CsKAgInCl<sub>6</sub> in F-43m, cubic; LDA (remark: doubtful: the cell and its end members may not have kept one structure); energy relative to the composition-weighted average of Cs<sub>2</sub>AgInCl<sub>6</sub> and K<sub>2</sub>AgInCl<sub>6</sub> in their Fm-3m forms: 0.833 meV atom⁻¹